Compound & Space group & Case & Theory & Highest r2SCAN+U+V on-site magnetic moment [Bohr magnetons] \\
\hline
monoclinic SnMnNa2S4 & P2/m & element: Mn & r²SCAN+U+V (U and V by linear response) & 4.54 \\